orthorhombic VBiCa$_{2}$O$_{6}$ [No. 36]
functional: DFT-r2SCAN
incompressibility: 69 GPa

monoclinic Ba$_{3}$NF$_{3}$ [No. 11], (20-1)-oriented surface
functional: DFT-r2SCAN
surface energy: 0.3 J m-2

tetragonal Zn$_{4}$Ni$_{7}$Te$_{2}$ [No. 99]
functional: a learned potential, on slabs that it relaxed and DFT didn't
Wulff-averaged surface energy from slabs optimized by a machine learning interatomic potential without DFT relaxation: 1.08 J m-2
Wulff area fraction of the main facet family from slabs relaxed with a machine-learning potential but not with DFT: 49 %
Wulff shape flatness (MLIP-relaxed slabs, no DFT relaxation): 2.29
elongation of the Wulff construction from slabs optimized with a machine learning interatomic potential but not with DFT: 1
Wulff shape sphericity (MLIP-relaxed slabs, no DFT relaxation): 0.83

rhombohedral Ag$_{13}$Sb$_{12}$O$_{37}$ [No. 146]
functional: DFT-r2SCAN
remark: the magnetic order is undecided
maximum local magnetic moment: 0.41 Bohr magnetons
magnetization: 0.01 T
Fermi-level spin polarization magnitude: 100 %
ferromagnetic stabilization energy relative to the lowest competing magnetic order: 3 meV per magnetic atom